At the r2SCAN level, MgCd₂ZnSe₄ [Pm] (external pressure of 2 GPa) shows a static dielectric constant ε0 of 8.5.